ZrOsAs [P31m], neutral As vacancy (next to 3 Os and 6 Zr), 27-atom cell, from the pure elements by DFT-HSE06 (remark: doubtful: it includes the strain energy of another functional's geometry) => defect formation enthalpy ΔHf 3.58 eV
orthorhombic Hf₆Zr₂CN₇ [Pmmm], Va_Zr⁰ (next to 2 C and 4 N), 32 atoms per supercell, pure elements as reference by DFT-HSE06 (remark: doubtful: it includes the strain energy of another functional's geometry) => defect formation enthalpy ΔHf 3.77 eV
monoclinic CoRhPtAl₄ [C2/m] by SevenNet-l3i5 (machine-learned potential) => mean atomic volume 14.4 Å^3/atom
orthorhombic CoCuInBi [Pmc2₁] by DFT-HSE06 => DOS within ~0.2 eV of EF 0.437 states/eV per atom
H2CuSeO5 [P-1], neutral O vacancy (site 5 of 5), 36-atom cell by r2SCANh => theoretical HOMO-LUMO energy gap ΔEHL 2.346 eV, total magnetic moment per cell 4 Bohr magnetons, highest spin magnetic moment among all atomic sites 0.788 Bohr magnetons
Ba2AuO2Br [R-3m], neutral Br vacancy, 24-atom cell by DFT-HSE06 => mean outward displacement of first-shell atoms from the defect site -0.004 angstrom, maximum change in position of a host atom 0.009 angstrom
Na2H4AlO4Cl [P4/nmm] by evGW0@r2SCAN => theoretical largest eigenvalue gap in the neighborhood of the Fermi level 8.205 eV, theoretical HOMO-LUMO energy gap ΔEHL 8.205 eV
monoclinic SrWGaO₅(110) surface [C2/c], 10.3 Å thick by rMS-RPBEl => DOS within ~0.2 eV of EF 0.276 states/eV per atom
triclinic Ta₇VC₈ [P1̄] by DFT-r2SCAN => unit cell dimension a 3.133 angstrom, b 5.433 angstrom, unit cell dimension c 10.39 angstrom
Nb8AsP7 [Amm2], Bi substituting for P (site 3 of 5), 1 in 14 by DFT-PBEsol => DOS within ~0.4 eV of EF 0.291 states/eV per atom
tetragonal CoPtNiAl₃ [P4/mmm], Ag_Pt, 1/8 substitution by PET-OMAD-S (machine-learned potential) => ΔE_sub 1.66 eV
Zr6CoAs2 [P31m], neutral As vacancy, 27-atom cell, from the pure elements by DFT-HSE06 (remark: doubtful: it includes the strain energy of another functional's geometry) => defect formation enthalpy ΔHf 5.25 eV
ScAgSe2 [P212121] by optPBE-vdW (remark: doubtful: it includes the strain energy of another functional's geometry) => E_f -1.11 eV per atom
orthorhombic Sc₄InGaN₆ [Pmm2] by DFT-r2SCAN => unit cell dimension a 3.173 angstrom, b 4.529 angstrom, unit cell dimension c 9.500 angstrom
Cd5Zn2Se3Te4 [P1], neutral Te vacancy (site 1 of 4), 28-atom cell by DFT-HSE06 => theoretical largest eigenvalue gap in the neighborhood of the Fermi level 1.817 eV, theoretical HOMO-LUMO energy gap ΔEHL 1.817 eV
monoclinic CsPdTe [C2/m] by DFT-r2SCAN => E_f -0.83 eV per atom